{"formula": "trimethylsilylated α-cristobalite SiO2(101) (2.4 OSiMe3/nm², 2.4 OH/nm²)", "case": "band of the Si-O stretch of OH bonded to Si (one mode per cell) at the reacting site after the step O-H* + HfCl4 → O-HfCl3* + HCl, simulation cell of 1.6 nm²", "xc": "rev-vdW-DF2", "remark": "not checked against measurements; one of several forms of this termination; the product may have lower forms", "infrared intensity (per cell, field normal to the surface) [km/mol]": 14}